First-principles data

HgGa4As4S [R3m], (11-20) surface by DFT (r2SCAN) → ionization potential 5.40 eV
InSiS3(0001) surface [P-31m] by r2SCAN+rVV10 → ionization potential 6.54 eV
Ca2Pt3O8(0001) surface [R-3m] by DFT (r2SCAN) → ionization potential 3.04 eV
K2(N3)Br [R-3m], (10-14) surface by DFT (r2SCAN) → ionization potential 5.50 eV
TlBiF4(0 0 1) surface [P2_1/m] by r2SCAN+rVV10 → ionization potential 6.28 eV
MgNiO2(0 0 1) surface [I4_1/amd] by r2SCAN+U → ionization potential 5.08 eV
CaZn2Sb2 [P-3m1], (0001) surface by r2SCAN+rVV10 → ionization potential 4.55 eV
Sr4IrO6(11-20) surface [R-3c] by DFT (r2SCAN) → ionization potential 2.41 eV